Computed values

Crystal; System; Theory; Remark; Smallest bond length d(Si–Ni) [angstrom]; Longest Si–Ni bond [angstrom]; d_Si-Si [angstrom]; Surface–adsorbate Si–Si bond distance [angstrom]
bare NiSi(010), in the setting Pnma, whose b is the shortest axis; "surface Si atom (bonded to 4 Ni and Si, and to Si of the adsorbate; 0.1 Å above the adsorbate-free surface's top heavy atom; one of 2 alike) beside intact adsorbed SiCl2, coverage 0.89 per nm²"; r²SCAN+rVV10; "the thin slab distorts; the surface is metastable, as it has a lower form; at best metastable, as a reacted form is lower"; 2.32; 2.43; 2.47; 2.32